HfI2Cl2 (space group P2/c) by r²SCAN+rVV10 shifted to the HSE06 gap => refractive index n (λ → ∞) 2.10, high-frequency dielectric constant 4.42, n at 589 nm 2.23, zero-frequency electronic birefringence Δn(0) 0.255, birefringence at 589 nm 0.348, Abbe value 11